MgV2O5 (Cmcm) (+1.2% uniaxial strain along [001]) was studied in PBEsol, where its net moment equals 0.25 μB per atom.
Within revTPSS, In3GaP3Sb (Cm) (remark: doubtful: it includes the strain energy of another functional's geometry) is found to have an energy of formation of -0.10 eV per atom.
Within PBEsol, YPdAl<sub>5</sub> (P4/mmm, no. 123) is found to have a volume of 18.0 Å³ per atom.
Within r2SCAN, In2MoO6 (I-42m) is found to have a calculated smallest direct gap of 2.935 eV.
Within HSE06, ZnHg<sub>2</sub>SSe<sub>2</sub> (Cmc2<sub>1</sub>, no. 36) is found to have a mean electron mass of 0.07 electron masses.
Within r2SCAN, Cd<sub>3</sub>SnO (Pm-3m, no. 221) is found to have a density of states within about 0.2 eV of the Fermi level of 0.349 states/eV per atom, an elastic constant C11 of 89.17 GPa, an elastic constant C12 of 66.92 GPa and an elastic constant C44 of -5.31 GPa.
Sc<sub>3</sub>CP (Cmcm, no. 63) was studied in HSE06, where its bulk modulus equals 115 GPa.
Within v2-sregTM, BaLaTi<sub>2</sub>O<sub>6</sub> (P4/mmm, no. 123) is found to have a density of states within about 0.2 eV of the Fermi level of 0.275 states/eV per atom.
Within r2SCAN, Nb<sub>2</sub>GaC MAX phase (+1.6% uniaxial strain along [11-20]) is found to have a lattice constant c of 13.46 Å, a density of 7.635 g/cm³, a mean distance to the nearest neighbour of 2.340 Å, a shortest distance from C to its first shell of neighbours of 2.179 Å, a longest distance from C to its first shell of neighbours of 2.196 Å and a mean transverse strain of -0.432 %. As measured, unstrained Nb2GaC (P63/mmc) has a = 3.13, c = 13.56 Å and a density of 7.73 g/cm³.
ZrTi<sub>2</sub>PdSi<sub>4</sub> (Pm, no. 6) was studied in PBEsol, where its density of states within about 0.2 eV of the Fermi level equals 0.429 states/eV per atom.
CoPt<sub>5</sub> (Cmmm, no. 65) was studied in PBEsol, where its net moment equals 0.55 μB per atom.
WAlO<sub>4</sub> (C2/m, no. 12) (-1.2% biaxial strain in the (001) plane) was studied in HSE06, where its calculated band gap equals 2.36 eV.
Within rMS-RPBEl, CrPd<sub>3</sub> (I4/mmm, no. 139) is found to have a volume of 14.6 Å³ per atom.
In<sub>7</sub>GaP<sub>2</sub>As<sub>6</sub> (Pmm2, no. 25) (+1% biaxial strain in the (001) plane) was studied in PBEsol, where its energy relative to the unstrained cell equals 1.163 meV/atom and its mean in-plane stress, positive in tension equals 0.692 GPa.
Within PET-OMat-S (machine-learned potential), Mg4ZrNbFe2Rh8 (I4/mmm) is found to have an elastic constant C44 of 80.06 GPa, a Poisson's ratio (Hill average) of 0.313, a longitudinal speed of sound in a polycrystal of 5.443 km/s, a transverse speed of sound in a polycrystal of 2.839 km/s and an elastic Debye temperature of 382.7 K.
Mg2ZrTiO6 (R3) (-2.4% biaxial strain in the (11-20) plane) was studied in PBEsol, where its energy relative to the unstrained cell equals 12.26 meV/atom and its mean in-plane stress, positive in tension equals -7.543 GPa.
Ti<sub>7</sub>Ni<sub>6</sub> (R-3m, no. 166) (+1.5% biaxial strain in the (0001) plane, other dimensions held) was studied in HSE06, where its calculated band gap equals 0.00 eV.
IrPd2NiSi4 (Pm) was studied in LDA (remark: doubtful: it includes the strain energy of another functional's geometry), where its energy of formation equals -0.64 eV per atom.
C4H3BrN2 (P21/c) (at 2 GPa) was studied in LDA, where its mean electron mass equals 3.28 electron masses.
Within PET-OMat-S (machine-learned potential), Ba<sub>2</sub>MnN<sub>3</sub> (P-1, no. 2) is found to have an energy of formation of -0.76 eV per atom.
BaSrPt (P4/nmm, no. 129) was studied in HSE06, where its density of states within about 0.2 eV of the Fermi level equals 0.439 states/eV per atom.
W (Im-3m) was studied in LDA, where its density of states within about 0.2 eV of the Fermi level equals 0.476 states/eV per atom, its mean Fermi velocity equals 8.379 10⁵ m/s and its energy relative to the Pm-3n structure equals -102.5 meV/atom.
Ta<sub>2</sub>Fe<sub>3</sub>Co (P6<sub>3</sub>/mmc, no. 194) was studied in N12, where its net moment equals 0.40 μB per atom.
ZrMnRhGe (F-43m, no. 216) was studied in MS2, where its energy of formation equals -0.60 eV per atom.
Within rev-vdW-DF2, AlB<sub>2</sub>N<sub>3</sub> (C2/m, no. 12) is found to have a volume of 10.3 Å³ per atom.
Within v2-sregTM, TlFeSe<sub>2</sub> (C2/m, no. 12) (-1% uniaxial strain along [010]) (remark: not the ground state; doubtful) is found to have a density of states within about 0.2 eV of the Fermi level of 0.702 states/eV per atom.
SrMnCl<sub>4</sub> (P2/m, no. 10) (on the lattice of CaMnCl4) was studied in MGGAC, where its largest spin moment on one atom equals 4.584 μB.
Within LAK, HfZr<sub>3</sub>Si<sub>2</sub>Ge<sub>2</sub> (Pm, no. 6) (remark: doubtful: it includes the strain energy of another functional's geometry) is found to have an energy of formation of -0.80 eV per atom.
Within EV93, GeSb<sub>4</sub>S<sub>7</sub> (P-3m1, no. 164) (+1.5% biaxial strain in the (0001) plane) is found to have a hole mass (harmonic mean over directions) of 0.469 m_e.
Within vdW-DF-C09, Mg<sub>2</sub>Cd<sub>3</sub>AuCu<sub>2</sub> (C222, no. 21) is found to have an energy of formation of -0.10 eV per atom.
Within HSE06, LuSc3In2F14 (Imm2) is found to have an onset of strong absorption (10 per μm) of 5.796 eV, a reflectance at 589 nm of 5.994 %, a refractive index at 589 nm of 1.648, an extinction coefficient at 589 nm of 0.000, a refractive index at 193 nm of 2.171 and an extinction coefficient at 193 nm of 0.752.
Within r2SCAN+rVV10, MnFeSe<sub>2</sub>F<sub>2</sub> (Pm, no. 6) (remark: doubtful: it includes the strain energy of another functional's geometry) is found to have an energy of formation of -1.33 eV per atom.